First-principles data

revPBE run on (010) Al3PAs2 surface (Cc), t_film = 6.0 Å finished: IP = 5.27 eV